Calculated properties

| Compound | Symmetry | System | Method | Net moment [μB per atom] |
|---|---|---|---|---|
| AgCo(11-20) slab | P3m1, No. 156 | 4.0-Å-thick slab | DFT (PBEsol) | 0.94 |